[r2SCAN+U] CoSi(BO3)2 (R-3): E_VBM − E_VBM(opposite spin) = 0.18 eV, CBM offset between the two spin channels = 2.26 eV
[r2SCAN+rVV10] Tl₃RuBr₆ (P2₁/c): E_VBM − E_VBM(opposite spin) = 0.26 eV, CBM offset between the two spin channels = 0.84 eV
[r2SCAN+U+rVV10] Cs₃CoCl₅ (I4/mcm): E_VBM − E_VBM(opposite spin) = 0.06 eV, CBM offset between the two spin channels = 1.58 eV
[r2SCAN+U] Rb₃CoO₃ (P6₃/m): E_VBM − E_VBM(opposite spin) = 0.64 eV, CBM offset between the two spin channels = 0.20 eV
[r2SCAN+rVV10] Bi2VSe4 (C2/m): E_VBM − E_VBM(opposite spin) = 1.11 eV, CBM offset between the two spin channels = 0.02 eV
[DFT-r2SCAN] NbSBr (F-43m): E_VBM − E_VBM(opposite spin) = 0.36 eV, CBM offset between the two spin channels = 0.22 eV
[r2SCAN+U] Mn₃Ti₃Sb₂O₁₆ (P1): E_VBM − E_VBM(opposite spin) = 1.40 eV, CBM offset between the two spin channels = 0.76 eV
[r2SCAN+U+rVV10] RbSn₂VBr₈ (P1̄): E_VBM − E_VBM(opposite spin) = 0.03 eV, CBM offset between the two spin channels = 1.30 eV